DFT results

[scalar-relativistic PBE0] an isolated pair of neutral Cl and Co atoms, lowest electronic state found, relative to the separate atoms (remark: not checked against measurements): interaction energy (0.5 Å apart) = 879.7 eV, interaction energy (0.6 Å apart) = 503.8 eV, interaction energy (0.7 Å apart) = 277.6 eV, interaction energy (0.8 Å apart) = 155.9 eV, interaction energy (0.9 Å apart) = 92.43 eV, interaction energy (1 Å apart) = 57.77 eV
[DFT (PBEsol)] rhodium in Fm-3m, No. 225, substitutional Cu on the Rh site at the 1/2⟨110⟩ 60° dislocation, b = 1/2⟨110⟩, line direction ⟨110⟩, slip plane (111), defect spacing of 8.0 Å along the line: distance from Cu to its nearest atom (in the bulk) = 2.67 Å, Löwdin charge of Cu (in the bulk) = 0.55 e
[DFT (PBEsol)] o-HfO2 (Pca2₁, polar) with 3.12% of O sites vacant and uncompensated, (111)-oriented film, -2% biaxial strain, Hf32O62 supercell (remark: not checked against measurements): mean static permittivity (at fixed strain) = 21.4, static permittivity normal to the film (at fixed strain) = 22.8, mean optical permittivity = 5.54, static permittivity along the long axis a (at fixed strain) = 19.3, static permittivity along b (at fixed strain) = 23.3, static permittivity along the polar axis c (at fixed strain) = 21.6
[hybrid DFT (HSE06)] magnesium oxide, O-site Br, defect charge of +1: on-site force constant of Br (in any direction) = 18.1 eV/Å²
[ωB97M-V//r²SCAN+rVV10 with a CCSD(T) cluster correction] hydroxylated low-cristobalite SiO2(101) with 4.9 non-geminal silanols per nm², etch step (*CH2)2(*O)SiF + H(g) → (*CH2)(*O)SiF• + *CH3 (H• breaking the Si-C back bond, from the C side; CH2 in place of two of the site's O neighbours), lateral cell area of 1.63 nm² (remark: not checked against measurements): adsorption energy before reaction (negative if bound) = 0.01 eV
[harmonic transition-state theory on RPBE//rev-vdW-DF2] elementary step *SiI2N(C(CH3)(NCH(CH3)2))(CH(CH3)2) → *iPr-amd + *SiI2 on δ-Ni2Si(100) (Ni-terminated, axes b < a < c), iPr-amd: N,N'-diisopropylacetamidinate: log10 of the forward rate constant in s⁻¹ (200 °C) = 7.9, log10 of the forward rate constant in s⁻¹ (300 °C) = 8.7, log10 of the forward rate constant in s⁻¹ (400 °C) = 9.2
[DFT (LDA)] zb-ZnO:Cd with Cd on 25% of cation sites, fully relaxed, single Zn36Cd12O48 SQS (remark: not checked against measurements): lattice constant a = 4.608 Å
[r²SCAN+rVV10//rev-vdW-DF2] C2H5/Co(0001), simulation cell of 0.85 nm² in the surface plane (remark: not checked against measurements; its magnetic state may differ from rev-vdW-DF2's): mean formation energy per adsorbate (4.7 per nm², against CH4(g) and H2(g)) = 1.13 eV, mean formation energy per adsorbate (5.9 per nm², against CH4(g) and H2(g)) = 1.23 eV, mean formation energy per adsorbate (8.2 per nm², against CH4(g) and H2(g)) = 1.53 eV, mean formation energy per adsorbate (9.4 per nm², against CH4(g) and H2(g)) = 1.78 eV
[r²SCAN+rVV10] polar orthorhombic ZrO2 with Ce substituting for 6.25% of the cations, on a (111) polar-phase template at +2% epitaxial strain, in its own energetically favored orientation, one Zr30Ce2O64 quasirandom configuration: effective coordination number of Ce = 6.6, mean bond length of Ce = 2.275 Å, effective coordination number of Zr = 6.6, mean bond length of Zr = 2.156 Å, effective coordination number of O = 3.3, mean bond length of O = 2.162 Å
[ωB97M-V//r²SCAN+rVV10] amorphous Si3N4 with 4.3 NH2 and 4.3 NH per nm², carrying the product of Mo(CO)6 → Mo(CO)5* + CO, H2 adsorbed, 1.16 nm² cell (remark: not checked against measurements; one patch of a glass that a learned potential made; the slab has a lower form): molecular adsorption energy (negative if bound) = -0.12 eV
[hybrid DFT (HSE06)] o-hafnium oxide in Pca2_1, No. 29, interstitial S atom, in the lowest-energy configuration along its migration path (remark: a rival form or path lies close; not checked against measurements): relaxation volume (charge -2, Fermi level at the valence band top) = 18.9 Å³, relaxation volume (charge -2, Fermi level at the conduction band bottom) = 16.1 Å³
[ωB97M-V with measured sublimation enthalpies] reaction Ir(MeCp)(cod)(g) + 28 H2O(g) → Ir(s) + 14 CO2(g) + 75/2 H2(g), cod: 1,5-cyclooctadiene (remark: this method missed its lab check): reaction enthalpy at 298 K = 12.12 eV
[DFT (r2SCAN)] silver(II) oxide in P4_2/mmc, No. 131: lattice constant a = 3.234 Å, lattice constant c = 5.547 Å
[HSE06 (partly with r²SCAN force constants) + T-matrix and Boltzmann transport] wurtzite GaN in P63mc, Si on N's site, charge -1, no free-carrier scattering, 1e20 defects/cm³, averaged over directions (remark: the same calculation in r2SCAN missed its lab check on dopants that give free carriers; the defect's scattering is probably a little low; the change in the bonds probably reaches beyond the atoms calculated): lattice thermal conductivity at 300 K (with only the defect's force-constant change) = 133 W/(m K)
[B2GP-PLYP-D3(BJ)//ωB97X-D3(BJ)] CH3CF⁺ + H + 2e⁻ channel in electron ionization of gaseous CH3CHF, parent molecule: 1-fluoroethyl radical (remark: not checked against measurements): thermochemical threshold energy at 0 K = 12.63 eV
[scalar-relativistic LDA] two-atom system of uncharged Si and Sr in free space, ΔE = E_pair − ΣE_atom, lowest electronic state identified (remark: not checked against measurements): interaction energy (0.2 Å apart) = 9947.4 eV, interaction energy (0.25 Å apart) = 6138.3 eV, interaction energy (0.3 Å apart) = 3992.9 eV, interaction energy (0.35 Å apart) = 2736.0 eV, interaction energy (0.4 Å apart) = 1963.3 eV, interaction energy (0.45 Å apart) = 1454.1 eV